First-principles data

ωB97M-V/SMD//B3LYP-D4 with no outer waters gives [Co(H3SiO4)(OH)(H2O)4] in aqueous solution (octahedral, quartet, ligand bound by 1 O, protonated at O ×3; ligand, in any protonation state: silicate) a Wiberg bond order of the Co–O bond to the ligand of 0.23, a Co-OH bond order (Wiberg) of 0.27 and a Wiberg bond index between cobalt and the aqua ligand of 0.13.